Calculated properties

WC gives a sheet of AsGaP2 (uniaxially strained by -0.75% along a shortest lattice vector) (remark: doubtful) an ionization potential (IP) of 5.39 eV.

DFT-PBEsol predicts that monoclinic ordered Mg0.5Zn0.5O [Cm, monoclinic] has an atomic volume of 11.9 A^3/atom.

DFT (r2SCAN) predicts that rhombohedral Bi2FeO6Ru [R3, rhombohedral] (uniaxially strained by +1.6% along [0001]) has an atomic volume of 12.6 A^3/atom.

CHGNet 0.3.0 (machine-learned potential) gives trigonal Co2MgO3 [P3m1, trigonal] (remark: not the ground state; without LO-TO splitting) a highest phonon wavenumber at q = 0 (without LO–TO splitting) of 400 cm^-1.

SCAN gives a sheet of GaInSeTe (biaxial strain ε_∥ = +2.4%) (remark: doubtful) an ionization potential (IP) of 5.39 eV.

PET-OMat-S (machine-learned potential) gives monoclinic Co3IrSi4 [Pm, monoclinic] an atomic volume of 12.4 A^3/atom.

DFT-PBEsol predicts that rhombohedral CuMn [R-3m, rhombohedral] (remark: doubtful) has a density of electronic states g(E) within roughly 0.2 eV on either side of the Fermi level of 1.175 states/eV per atom and an average v_F of 3.337 10⁵ m/s.

DFT (r2SCAN) gives face-centered cubic gold an elastic stiffness coefficient c44 of 27.03 GPa, a Poisson's ratio from the Hill-averaged bulk and shear moduli of 0.441, an isotropic aggregate V_P of 3.124 km s⁻¹, a transverse wave speed c_T in a polycrystalline solid of 1.013 km s⁻¹ and a θ_D from the mean sound velocity of 132.0 K. As measured, it has a C44 of 40 GPa (single crystal), a Poisson's ratio of 0.42 (hard drawn), a longitudinal speed of sound of 3316 m/s, or 3.316 km/s, a transverse speed of sound of 1.2 km/s (approximate) and a Debye temperature of 170 K (fcc, 298 K).

DFT (r2SCAN) predicts that alpha-Si3N4 [P31c] (-3.6% biaxial strain in the (0001) plane, other dimensions held) has an average ε_∞ of 3.982. When unstrained Si3N4 (amorphous) is measured, the electronic permittivity is 3.8.

DFT-PBEsol predicts that chalcopyrite CuSe2Tl (+1.5% biaxial (001) strain at constant perpendicular cell length) has a mean NN distance of 2.493 Å, a shortest Tl nearest-neighbour distance of 2.729 Å and a longest center-to-vertex distance in the Tl coordination polyhedron of 2.729 Å.

vdW-DF-cx predicts that tetragonal Co2Fe2Ni7Ti [P-4m2, tetragonal] (using the MnFe2Co2Ni7 cell parameters) has a density of electronic states g(E) within roughly 0.4 eV on either side of the Fermi level of 0.841 states/eV per atom, a degree of spin polarisation around E_F of -36.62 % and a max. atomic spin moment m_s of 2.747 Bohr magnetons.

optB88-vdW gives monoclinic In2NbO8Sb [Cm, monoclinic] (remark: doubtful: it includes the strain energy of another functional's geometry) an enthalpy of formation of -1.96 eV/atom.

DFT (r2SCAN) predicts that tolbachite (cupric chloride) (+4.5% shear deformation between [100] and [010]) has a calculated band gap of 0.73 eV.

DFT-PBE gives tetragonal BiO6Sr2Ta [P4/mmm, tetragonal] a calculated band gap of 0.00 eV.

optB88-vdW predicts that orthorhombic TaW3 [Ama2, orthorhombic] has an enthalpy of formation of 0.05 eV/atom.

DFT-PBEsol predicts that monoclinic ordered Ge2.5Si0.5N4 [Pm, monoclinic] (uniaxially strained by -1% along [010]) has an a-axis lattice constant of 7.991 Å, a b lattice parameter of 3.024 Å, a lattice constant c of 8.005 Å, a density ρ of 4.984 g/cm3, a mean NN distance of 1.803 Å and a shortest N nearest-neighbour distance of 1.739 Å.